Within PBEsol at r2SCAN's lattice, N on P's site in zinc-blende GaP (F-43m) (charge 0, Td symmetry) is found to have an average N–Ga bond length (4 bonds of the defect N, 64-site supercell, single k-point) of 2.062 angstrom.